With HSE06 (partly with r2SCAN force constants) + T-matrix and Boltzmann transport, we obtain for an Al_Zn center in zinc-blende TeZn (+1 charge state, 1 × 10²⁰ defects per cm³, excluding phonon scattering by free carriers) (remark: the same calculation in r2SCAN missed its lab check on dopants that give free carriers; the defect's scattering is probably a little low) a mean phonon scattering rate at 0.5 THz due solely to defect-induced IFC changes of 0.014 ns⁻¹, a mean phonon scattering rate at 1 THz due solely to defect-induced IFC changes of 0.35 ns⁻¹, a mean phonon scattering rate at 1.5 THz due solely to defect-induced IFC changes of 5.5 ns⁻¹ and a mean phonon scattering rate at 2 THz due solely to defect-induced IFC changes of 14 ns⁻¹.
Calculations on a nearest-neighbor Hᵢ–Be_B pair in BN (space group F4̄3m, #216) (charge -1, spin 1/2, about C3v symmetry, nucleus: N with 3 B at 1.52 Å and 1 Be at 1.64 Å, 3.13 Å from the atom with the most spin) with DD-PBE0 on HSE06 geometries (remark: this charge is never the stable one) yield a ¹⁴N Fermi contact hyperfine constant of 8.74 MHz, a ¹⁴N dipolar HFCC A_dip (A∥ = A_iso + 2A_dip) of 0.62 MHz, a ¹⁴N nuclear quadrupole coupling constant of -2.09 MHz and a net unpaired spin inside the atomic Voronoi polyhedron of 0.011 electrons.
With r2SCAN+rVV10, we obtain for the etch step (*N)3Si(NH2) + HF(g) → (*N)3SiF + NH3(g) (HF replacing NH2, with a neighbouring group of the surface as the proton's relay) on amorphous Si₃N₄ surface terminated with 4.3 NH₂ and 4.3 NH per nm² (surface Si with pre-reaction bonds to N of 1.73, 1.73, 1.79 and 1.79 Å, of which the 1.73 Å one breaks, lateral cell area 1.16 nm²) (remark: this method missed its lab check on barriers; a higher saddle may lie on the way; its edge-sharing tetrahedra may be unusually reactive; one patch of a glass that a learned potential made; one site of one small amorphous model; the surface is metastable, as it has a lower form) an activation energy from the adsorbed state of 1.20 eV, a transition-state energy relative to the separated reactants of 0.18 eV and a backward activation energy Ea,b (adsorbed products as reference) of 1.59 eV.
Calculations on the reaction Al-O + H2 → Al-H + H-O of one molecule with one Al-O bond in glassy HfAl₂O₅ (in the product, for one typical 1.79 Å Al–O bond, with the attacked Al bonded to 4 O and the leaving O to 1 Al and 2 Hf at 120° and 128° to the bond) with r2SCAN+rVV10 (remark: a learned potential made the glass; other bonds change too; the attacked bond doesn't fully break) yield an Al–O distance for the scissile bond (attacked to departing atom) of 1.95 Å, a distance from the molecule-derived attacking H to the attacked Al site of 1.70 Å, an internuclear distance r between the attacking and transferred H atoms of the molecule of 2.50 Å and an O···H distance (leaving atom to transferred atom) of 1.00 Å.